Computed values

V4Al5 (I4/mmm), (001) surface, 5.3 Å film by PBEsol → density of states N(E) averaged over approximately E_F ± 0.2 eV 0.956 states/eV per atom
Ge₃Te₄ (C2/m, no. 12), (001) facet, 12.4 Å thick film by r2SCAN → density of states N(E) averaged over approximately E_F ± 0.2 eV 0.358 states/eV per atom
LaIrAl₂ (R3m, no. 160), (112̄0) facet, 8.7 Å thick film by vdW-DF3-opt2 → density of states N(E) averaged over approximately E_F ± 0.2 eV 0.556 states/eV per atom
Ba2Sr3Pd (Immm), (100) surface, 8.8 Å film by PBEsol → density of states N(E) averaged over approximately E_F ± 0.2 eV 1.077 states/eV per atom
V₈Cr (I4/mmm, no. 139), (100) facet, 13.3 Å thick film by HSE03 → density of states N(E) averaged over approximately E_F ± 0.2 eV 0.911 states/eV per atom
Pt4Pd4Zn (I4/mmm), (110) surface, 11.6 Å film by PBEsol → density of states N(E) averaged over approximately E_F ± 0.2 eV 1.204 states/eV per atom
Ca₂PtAu (P2₁/m, no. 11), (110) facet, 10.2 Å thick film by r2SCAN+SOC → density of states N(E) averaged over approximately E_F ± 0.2 eV 0.372 states/eV per atom
VWTaC3 (P3m1), (11-20) surface, 9.2 Å film by PBEsol → density of states N(E) averaged over approximately E_F ± 0.2 eV 0.453 states/eV per atom
ScTiNi₂ (P4/mmm, no. 123), (110) facet, 8.5 Å thick film by PBEsol → density of states N(E) averaged over approximately E_F ± 0.2 eV 0.890 states/eV per atom
Pd₈Al₂Sb (C2/m, no. 12), (100) facet, 13.2 Å thick film by r2SCAN+SOC → density of states N(E) averaged over approximately E_F ± 0.2 eV 0.375 states/eV per atom
ruthenium(VI) oxide (RuO₃) (P6₃22, no. 182), (112̄0) facet, 11.8 Å thick film by r2SCAN → density of states N(E) averaged over approximately E_F ± 0.2 eV 0.451 states/eV per atom
Y6Al2C (Fm-3m), (111) surface, 22.1 Å film by HISS → density of states N(E) averaged over approximately E_F ± 0.2 eV 0.578 states/eV per atom
MnP-type platinum monogermanide, (110) facet, 9.4 Å thick film by HSE06 → density of states N(E) averaged over approximately E_F ± 0.2 eV 0.319 states/eV per atom
Ta4WMo5 (P4/mmm), (110) surface, 9.0 Å film by optPBE-vdW (remark: doubtful) → density of states N(E) averaged over approximately E_F ± 0.2 eV 0.737 states/eV per atom
FePd5 (Cmmm) by SOGGA → density of states N(E) averaged over approximately E_F ± 0.2 eV 0.939 states/eV per atom, spin polarisation in the vicinity of the Fermi level -35.08 %, maximum local spin moment 3.290 Bohr magnetons
Zr₆PdSe₂, slab model of the (101̄0) surface, ≈13-Å-thick layer with the outermost Zr substituted by Hf, indices in the ordered crystal's lattice basis by LDA → density of states N(E) averaged over approximately E_F ± 0.2 eV 0.937 states/eV per atom
SrScIn, (100) film, about 7 Å thick (on the ordered crystal's own axes), with Mg for the outermost In by HSEsol → density of states N(E) averaged over approximately E_F ± 0.2 eV 0.826 states/eV per atom
CaMgIn (P6̄2m, no. 189), (101̄0) facet, 13.8 Å thick film by SG4 (remark: doubtful) → density of states N(E) averaged over approximately E_F ± 0.2 eV 0.614 states/eV per atom
chromium(III) phosphide (CrP) (I4₁md, no. 109), (100) facet, 10.5 Å thick film by LDA → density of states N(E) averaged over approximately E_F ± 0.2 eV 0.886 states/eV per atom, spin polarisation in the vicinity of the Fermi level 11.98 %, maximum local spin moment 2.930 Bohr magnetons
MoCo₃Ni₄ (I4/mmm, no. 139) by r2SCAN → density of states N(E) averaged over approximately E_F ± 0.2 eV 0.764 states/eV per atom, spin polarisation in the vicinity of the Fermi level -40.71 %, maximum local spin moment 2.066 Bohr magnetons
MgZrRh (P4/nmm, no. 129), (100) facet, 13.0 Å thick film by LDA → density of states N(E) averaged over approximately E_F ± 0.2 eV 0.659 states/eV per atom
Ti₂NbPt₃ (Imma, no. 74), (001) facet, 11.8 Å thick film by r2SCAN → density of states N(E) averaged over approximately E_F ± 0.2 eV 0.814 states/eV per atom, spin polarisation in the vicinity of the Fermi level 12.31 %, maximum local spin moment 0.995 Bohr magnetons
Sc4NS (C2/m), (010) surface, 6.7 Å film by HSE06 → density of states N(E) averaged over approximately E_F ± 0.2 eV 0.694 states/eV per atom
Fe₅Sn (P3̄m1, no. 164), (101̄0) facet, 3.5 Å thick film by HSE06 → density of states N(E) averaged over approximately E_F ± 0.2 eV 0.281 states/eV per atom, maximum local spin moment 3.176 Bohr magnetons
VIrGa (P6̄2m, no. 189), (101̄0) facet, 12.4 Å thick film by r2SCAN+rVV10 (remark: doubtful: the cells may be in different spin or electronic states, so their differences needn't come from the stated change) → density of states N(E) averaged over approximately E_F ± 0.2 eV 0.774 states/eV per atom
HfNb₂N (P4/nmm, no. 129), (101) facet, 9.3 Å thick film by r2SCAN → density of states N(E) averaged over approximately E_F ± 0.2 eV 0.820 states/eV per atom
Nb₂Co₇ (C2/m, no. 12), (001) facet, 11.7 Å thick film by HSE03 (remark: doubtful: the cells may be in different spin or electronic states, so their differences needn't come from the stated change) → density of states N(E) averaged over approximately E_F ± 0.2 eV 0.474 states/eV per atom, spin polarisation in the vicinity of the Fermi level -5.11 %
Ti₂TaAl₃ (Cmmm, no. 65) by r2SCAN+SOC → density of states N(E) averaged over approximately E_F ± 0.2 eV 0.599 states/eV per atom
Ni₈N (Fm3̄m, no. 225), (111) facet, 16.4 Å thick film by r2SCAN → density of states N(E) averaged over approximately E_F ± 0.2 eV 1.182 states/eV per atom, spin polarisation in the vicinity of the Fermi level -51.68 %, maximum local spin moment 1.009 Bohr magnetons
Lu2Ni2In (P4/mbm) by HISS+SOC (remark: doubtful) → density of states N(E) averaged over approximately E_F ± 0.2 eV 0.357 states/eV per atom
MgZr₂N₃ (Pnma, no. 62), (001) facet, 4.8 Å thick film by r2SCAN → density of states N(E) averaged over approximately E_F ± 0.2 eV 0.305 states/eV per atom
Ta2Rh2In (I4/mmm), (001) surface, 8.4 Å film by r2SCAN+SOC → density of states N(E) averaged over approximately E_F ± 0.2 eV 1.072 states/eV per atom